DFT results

r²SCAN+rVV10 and r²SCAN run on AlGaMgSeTe3 in P1, No. 1 finished: largest shear thickness coupling k2 = 0.8 %, largest clamped film e31f = 0.15 C/m², largest harvesting figure = 0.26 GPa
r²SCAN+rVV10 and r²SCAN run on CrCu2Se4 in P-42m, No. 111 finished: largest shear thickness coupling k2 = 2.3 %, largest clamped film e31f = 0.30 C/m², largest harvesting figure = 1.1 GPa
r2SCAN run on Li4Be3(PO4)3Cl in P-43n finished: largest shear thickness coupling k2 = 0.4 %, largest clamped film e31f = 0.10 C/m², largest harvesting figure = 0.23 GPa
r²SCAN+rVV10 and r²SCAN run on WMo3Te4Se4 in P3m1 finished: largest shear thickness coupling k2 = 0.0 %, largest clamped film e31f = 0.05 C/m², largest harvesting figure = 0.01 GPa